Computed values

Calculations on a (110)-oriented delta-TiN surface (10.5 Å thick) with DFT (PBE) yield an electronic density of states near the Fermi level (within about 0.2 eV) of 0.470 states/eV per atom.